Simulation summary

orthorhombic MgHg3Te4 (100) surface [Pmn21], Hg2Te2-terminated, with MgHgTe2 beneath, from the bulk band edges by r²SCAN+rVV10 -> CBM depth below vacuum 4.79 eV
21R-silicon carbide [R3m], missing carbon atom, Wyckoff position 3a (0, 0, 0.13) by hybrid DFT (HSE06) -> (2+/+) level relative to the valence band maximum 1.75 eV, (2+/+) level's depth below the conduction band minimum 0.99 eV, (+/0) level relative to the valence band maximum 1.96 eV, (+/0) level's depth below the conduction band minimum 0.78 eV